formula  symmetry  case  method  result
TiCoBi  F-43m  -  r²SCAN  volume 17.9 Å³ per atom
CaO(110)  -  6.8 Å thin film  GGA-PBE  mean distance to the nearest neighbour 2.243 Å; distance between the film's outermost nuclei 4.892 Å; shortest distance between two atoms 2.241 Å